AgCuS₅Sr₂U (Cm, No. 8) by MACE-MPA-0 (machine-learned potential) => transverse speed of sound in a polycrystal 2.036 km/s, elastic Debye temperature 237.0 K
KLaSSe (R3m) by PET-MAD-S 1.6 (machine-learned potential) => lowest optical phonon at the zone centre (negative if imaginary) 95.36 cm⁻¹
Sc2Zr3N4 (P-3m1), (10-10) surface, 11.1 Å film by PBEsol => density of states within about 0.2 eV of the Fermi level 0.553 states/eV per atom
ordered Mg₀.₅Zn₀.₅O (P2/m, No. 10), neutral missing oxygen atom (v_{O}) (next to 1 Mg and 5 Zn), 32-atom cell by HSE06 => calculated widest gap near the Fermi level 2.505 eV, calculated gap between filled and empty levels 2.505 eV [observed: Mg0.5Zn0.5O (alloy): band gap = 4.5 eV (film)]
Co₂FeGa (Fm3̄m, No. 225), iron-site cadmium (Cd_{Fe}), 1 in 8 by PBEsol => density of states within about 0.4 eV of the Fermi level 0.536 states/eV per atom, spin polarisation near the Fermi level -4.59 %, net spin moment of the cell 34.38 μB, largest spin moment on one atom 2.778 μB
Ir4Rh (I4/m), (110) surface, 12.8 Å film by optB88-vdW => density of states within about 0.2 eV of the Fermi level 1.195 states/eV per atom
AlFeLa₂O₆ (1 0 0) (I4/m, No. 87), 5.4 Å film by r²SCAN+rVV10 (remark: not the ground state; doubtful: it includes the strain energy of another functional's geometry) => surface energy 1.3 J/m²
CrSb3S8 (R-3m), sheet, 2 layers by rev-vdW-DF2 => density of states within about 0.2 eV of the Fermi level 0.299 states/eV per atom, spin polarisation near the Fermi level -4.70 %, largest spin moment on one atom 2.197 μB
AuBr₆Cs₂Mn (1 0 0) (I4/mmm, No. 139), 3.9 Å film by PBEsol => net magnetic moment 0.4 μB per atom
MnTiV₂ (0 1 0) (Immm, No. 71), 12.4 Å film by r2SCAN => work function 4.7 eV
Pt2AuGa2 (P4/mbm), (100) surface, 3.7 Å film by MS-B86bl (remark: doubtful) => work function 4.7 eV
Cd₂MgS₃ (0 1 0) (Cmc2₁, No. 36), 7.1 Å film by WC => calculated band gap 2.3 eV